heavily manganese-doped β-Ga2O3 (C2/m) with dopants occupying 4.17% of the gallium sites (1.6×10²¹ atoms/cm³), periodic array of neutral dopants, site beside 6 O, at the undoped r2SCAN lattice, site symmetry m, no spin-orbit coupling by HSE06 on r²SCAN geometries (remark: not checked against measurements; another form is close in energy, and other methods may prefer it) -> Mn character of the CBM 2.6 %, minority-spin CBM minus majority-spin CBM 0.009 eV